{"formula": "Al6 Fe1 Ga2", "sg": "No. 125", "xc": "r²SCAN, from the Fermi surface", "mean plasma energy ħω_p [eV]": 3.43}
{"formula": "Mg2 Rh3 Ti1", "sg": "No. 65", "xc": "r²SCAN, from the Fermi surface", "mean plasma energy ħω_p [eV]": 4.42}